[r²SCAN] BiFeO (space group C2/m), (20-3) surface (remark: perhaps lowered by a distortion): surface energy = 0.29 J m-2
[r²SCAN] MnMg3Te4 (space group I-42m), (110)-oriented surface: surface energy = 0.39 J m-2
[r²SCAN] Co2Mn3O8 (space group Pmn21), (001) surface (remark: may be polar): surface energy = 0.87 J m-2
[r²SCAN] OsV2C (space group P63/mmc), (20-23)-oriented surface: surface energy = 2.96 J m-2
[r²SCAN+rVV10] rucklidgeite (Bi2PbTe4) (space group R-3m), (0001)-oriented surface: surface energy = 0.15 J m-2
[r²SCAN] Co2Fe7 (space group P-3m1), (01-12)-oriented surface: surface energy = 2.71 J m-2
[r²SCAN] K2GeSe3 (space group P-1), (110)-oriented surface: surface energy = 0.14 J m-2
[r²SCAN+rVV10] gurimite (barium orthovanadate), (10-11)-oriented surface: surface energy = 0.82 J m-2
[r²SCAN] FeLuB4 (space group Pbam), (041)-oriented surface: surface energy = 2.30 J m-2
[r²SCAN+rVV10] AsS2 (space group P21), (11-1)-oriented surface: surface energy = 0.23 J m-2
[r²SCAN] IrAl2O6 (space group Pnnm), (101)-oriented surface: surface energy = 0.83 J m-2
[r²SCAN] Th4Pd15Cd (space group P4/mmm), (100) surface: surface energy = 1.58 J m-2
[r²SCAN] Nb2NdO6F (space group Imma), (011)-oriented surface (remark: perhaps lowered by a distortion): surface energy = 0.85 J m-2
[r²SCAN] CrB-type tantalum monoboride, (041)-oriented surface: surface energy = 3.65 J m-2
[r²SCAN] rock-salt barium monoselenide (space group Fm-3m), (100)-oriented surface: surface energy = 0.34 J m-2
[r²SCAN] BaAg3F6 (space group Cmmm), (001) surface: surface energy = 0.29 J m-2
[r²SCAN+rVV10] In7Pt2Nd (space group I4/mmm), (114)-oriented surface: surface energy = 1.19 J m-2
[r²SCAN+rVV10] chalcopyrite ZnGeSb2 (space group I-42d), (101)-oriented surface (remark: may be polar): surface energy = 0.76 J m-2
[r²SCAN+rVV10] α-trisilicon tetranitride (space group P31c), (10-11)-oriented surface (remark: may be polar): surface energy = 3.21 J m-2; vs experiment: Si3N4 (phase not stated): mean surface energy 1.8 J/m² (powder, clean, not oxidised)
[r²SCAN] Ti2C (space group Fd-3m), (311) surface: surface energy = 2.63 J m-2
[r²SCAN] akimotoite (magnesium metasilicate), (2-1-13)-oriented surface: surface energy = 1.26 J m-2
[r²SCAN] GaNiTa4 (space group P4/nbm), (101)-oriented surface, nonmagnetic calculation: surface energy = 2.83 J m-2
[r²SCAN] Ga5Mn2 (space group P4/mbm), (310)-oriented surface: surface energy = 0.99 J m-2
[r²SCAN] AlSiCN (space group P3m1), (11-20)-oriented surface: surface energy = 2.66 J m-2
[r²SCAN] MnMoAs2 (space group P21/m), (101)-oriented surface: surface energy = 0.86 J m-2
[r²SCAN] Mg5Li3GeSb3 (space group R3m), (10-14)-oriented surface: surface energy = 0.51 J m-2
[r²SCAN] Ga11Fe4Mn9 (space group Cmmm), (130)-oriented surface: surface energy = 1.42 J m-2
[r²SCAN] Al2SrSb2O7 (space group R-3), (0001)-oriented surface: surface energy = 0.75 J m-2
[r²SCAN] CaAsP2 (space group P-1), (01-1)-oriented surface: surface energy = 0.71 J m-2
[r²SCAN] CaLaNiFeO6 (space group Pc), (001) surface (remark: may be polar): surface energy = 1.63 J m-2
[r²SCAN] L11 AgPd, (0001)-oriented surface: surface energy = 1.28 J m-2
[r²SCAN] Au3CaSi (space group P4/nmm), (101)-oriented surface: surface energy = 0.83 J m-2